First-principles data

According to HSE06-D3(BJ)//r2SCAN+rVV10, the reaction [C2H4S2]H* + Hf(NMe2)4 → [C2H4S2]Hf(NMe2)3* + HNMe2 (Hf(NMe2)4 = tetrakis(dimethylamido)hafnium) at a full inhibitor layer of 1,2-ethanedithiol (bound by ethanedithiol + OH* → C2H5S2* + H2O; 3.3 per nm²) on amorphous HfO2 surface bearing 6.7 OH groups per nm² (surface cell area 1.19 nm²) (remark: not checked against measurements; one patch of a glass that a learned potential made) has an ETS relative to the separated reactants of -0.59 eV, an ETS − EIS, with the adsorbed state as initial state (IS) of 0.32 eV, a ΔE, separated reactants → adsorbed products of -1.78 eV and a ΔE, separated reactants → separated products of -1.03 eV.
At the rev-vdW-DF2//r2SCAN+rVV10 level, the reaction [C11H19O2]* + Ru(tmm)(CO)3 → [C11H19O2]Ru(tmm)(CO)2* + CO (Ru(tmm)(CO)3 = tricarbonyl(trimethylenemethane)ruthenium) at a full inhibitor layer of 2,2,6,6-tetramethyl-3,5-heptanedione (enol) (bound by Hthd → C11H19O2* + ½ H2; 1.7 per nm²) on pristine TiN(100) (surface cell area 1.78 nm²) (remark: not checked against measurements; from a constrained structure, not a true saddle) shows an ETS relative to the separated reactants of 4.19 eV and an ETS − EIS, with the adsorbed state as initial state (IS) of 4.56 eV.
According to rev-vdW-DF2//r2SCAN+rVV10, the reaction O-H* + Ru(tmm)(CO)3 → O-Ru(CO)3(tmm·H)* (Ru(tmm)(CO)3 = tricarbonyl(trimethylenemethane)ruthenium) at a full inhibitor layer of (3-aminopropyl)triethoxysilane (bound by APTES + H* → SiC7H18NO2* + C2H6O; 0.7 per nm²) on methylated amorphous SiO2 as a model for SiOCH, with 2.8 Si–CH3 nm⁻² and 1.4 OH nm⁻² (surface cell area 1.45 nm²) (remark: not checked against measurements; one patch of a glass that a learned potential made; the slab may have a lower form) has an ETS relative to the separated reactants of 1.01 eV, an ETS − EIS, with the adsorbed state as initial state (IS) of 1.61 eV, a TS energy on the inhibited surface relative to that on the uninhibited surface, each at its best site of 0.54 eV and a ΔE, separated reactants → adsorbed products of 0.06 eV.
At the r2SCAN+rVV10 level, the reaction Ru(tmm)(CO)3 → Ru(tmm)(CO)2* + CO* (Ru(tmm)(CO)3 = tricarbonyl(trimethylenemethane)ruthenium) at a full inhibitor layer of 1,3-diisopropylimidazol-2-ylidene (bound by IiPr → IiPr*; 1.3 per nm²), less one molecule per cell, on clean Cu(111) (surface cell area 1.48 nm²) (remark: not checked against measurements) shows an ETS relative to the separated reactants of -0.72 eV, an ETS − EIS, with the adsorbed state as initial state (IS) of 0.40 eV, a TS energy on the inhibited surface relative to that on the uninhibited surface, each at its best site of -0.10 eV and a ΔE, separated reactants → adsorbed products of -1.76 eV.